distorted form of the adsorbate-free c-TaN(100) surface, surface Ta atom (bonded to 5 N, and to 2 C of the adsorbate; 0.6 Å below the adsorbate-free surface's top heavy atom) beside intact adsorbed MgCp2, adsorption density 0.65 nm⁻² by r2SCAN ΔSCF on r2SCAN+rVV10 geometries (remark: its lab check passed, but had no case like this; the thin slab distorts; the surface is metastable, as it has a lower form; partly dissociated, with a bond stretched by over 18%; the slab is probably too thin, so it may be 0.4 eV off) → Ta 4f7/2 chemical shift referenced to the substrate's own Ta 4f7/2 line -0.08 eV, Ta 4f7/2 BE shift from the substrate line (initial-state part only) -0.18 eV, Ta 4f7/2 final-state shift vs. the substrate line 0.10 eV